At the r2SCAN+rVV10 level, the (11-20) surface of BaTlGeH [P3m1] shows a surface energy per unit area of 0.8 J/m^2. According to r2SCAN+rVV10, the (101̄1) face of hexagonal antiperovskite Ba₃BiN (remark: may be polar) has a surface energy per unit area of 0.6 J/m^2. According to r2SCAN meta-GGA, the (100) face of cubic RaCuSi [P2₁3] has a surface energy per unit area of 0.7 J/m^2. According to r2SCAN meta-GGA, the (001) face of tetragonal BaRh₂GeSi [I4mm] (differently terminated) has a surface energy per unit area of 0.9 J/m^2. At the r2SCAN meta-GGA level, the (101̄0) face of hexagonal RaPt [P6₃/mmc] shows a surface energy per unit area of 0.6 J/m^2. At the r2SCAN+rVV10 level, the (110) surface of PdInCl7 [C2/m] shows a surface energy per unit area of 0.2 J/m^2. At the DFT (PBE) level, the (111) face of face-centered cubic thorium shows a surface energy per unit area of 1.1 J/m^2. According to r2SCAN meta-GGA, the (001) surface of ScTiV2Ge2 [P4mm] has a surface energy per unit area of 1.4 J/m^2.